Simulation summary

Formula, Symmetry, System, Method, Remark, Result
Ni2HfSi2, "I4/mmm, no. 139", -1.5% uniaxial strain along [100], r²SCAN, -, lattice constant c 9.670 Å; density 8.832 g/cm³; mean distance to the nearest neighbour 2.366 Å; shortest distance from Hf to its first shell of neighbours 2.857 Å; longest distance from Hf to its first shell of neighbours 3.072 Å; mean transverse strain 0.484 %
Hg2Mg3Se5, "I-4m2, no. 119", +1.5% biaxial strain in the (001) plane, LDA, -, hole mass (harmonic mean over directions) 0.290 m_e
AlRb3F6, "I4/m, no. 87", -, PET-MAD-S 1.6 (machine-learned potential), doubtful: the cell is unstable against strain in DFT, shear modulus (Hill average) 7.10 GPa; Young's modulus (Hill average) 20.16 GPa; elastic constant C11 58.15 GPa; elastic constant C12 34.45 GPa; elastic constant C13 29.05 GPa; elastic constant C33 82.12 GPa
Heusler InNi2U, -, +1.2% biaxial strain in the (001) plane, HISS, -, volume 17.5 Å³ per atom